{"formula": "AcPt", "sg": "Pnma", "xc": "PBEsol, at 300 K with vibrations", "finite-temperature volume V at room temperature (DFT-PBEsol, vibrations included) [Å^3/atom]": 26.94}
{"formula": "Cs2MgGeBr6", "sg": "P63mc", "xc": "r2SCAN+rVV10", "magnetization M [μ_B/atom]": 0.0}
{"formula": "Ti2DyLiO6", "sg": "#26", "xc": "r2SCAN", "V/N [Å^3/atom]": 11}
{"formula": "TlPbSCl", "sg": "P-1", "xc": "r2SCAN+rVV10", "mass density [g/cm³]": 7.07, "energy above the convex hull of competing phases [meV atom⁻¹]": 73, "cohesive energy of the solid [eV per atom]": 3.33}